the conversion of an adsorbed C5 ring to adsorbed CCCCC on Ru(10-15) (ring-C5: a ring of bare carbon atoms) was studied in rev-vdW-DF2, where its C–C distance at the transition state (breaking bond) equals 1.78 Å, its absolute value of the transition-state imaginary frequency, frozen slab equals 523 1/cm, its net Bader charge of the adsorbate at the transition state equals -1.46 e and its zero-point energy correction to the forward activation energy equals -0.05 eV.